With r²SCAN, we obtain for interstitial Ag in tetragonal ordered HgSn0.5Si0.5P2 in I-4 (remark: sensitive to the k-mesh, may include the filling of a band, with the framework broken) a binding energy Eb of one inserted Ag atom of -1.97 eV.
Calculations on interstitial Ag in columbite-type magnesium metavanadate with r²SCAN (remark: with one Mg atom pushed out of its site) yield a binding energy Eb of one inserted Ag atom of -2.66 eV and an effective volume of one added silver atom of 23.4 Å^3.
Calculations on interstitial Ag in rhombohedral ordered Mg0.5Cd0.5O in R-3m with r²SCAN (remark: may include the filling of a band) yield a binding energy Eb of one inserted Ag atom of -6.60 eV.
Calculations on interstitial Ag in rhombohedral Ca2Hf7O16 in R-3 with r²SCAN (remark: with the framework broken) yield a binding energy Eb of one inserted Ag atom of -5.68 eV.
Calculations on interstitial Ag in Ti2S in Pnnm with r²SCAN (remark: with one S atom pushed out of its site, with the framework broken) yield a binding energy Eb of one inserted Ag atom of -3.86 eV.
Calculations on interstitial Ag in orthorhombic YTa2N4 in Cmcm with r²SCAN yield a binding energy Eb of one inserted Ag atom of -6.40 eV, an effective volume of one added silver atom of 17.7 Å^3 and a M_tot(host cell + one Ag atom) − M_tot(host cell) of 0.00 μB.
Calculations on interstitial Ag in orthorhombic ordered Mg0.25Cd0.75Te in Amm2 with r2SCAN+rVV10 (remark: may include the filling of a band) yield a binding energy Eb of one inserted Ag atom of -1.87 eV.
Calculations on interstitial Ag in hexagonal AlZr4N3 in P6_3/mmc with r²SCAN yield a binding energy Eb of one inserted Ag atom of -0.46 eV, an effective volume of one added silver atom of 10.9 Å^3 and a M_tot(host cell + one Ag atom) − M_tot(host cell) of 0.00 μB.
With r2SCAN+rVV10, we obtain for interstitial Ag in rhombohedral ordered Hg0.2Cd0.8S in R3m (remark: may include the filling of a band) a binding energy Eb of one inserted Ag atom of -1.50 eV.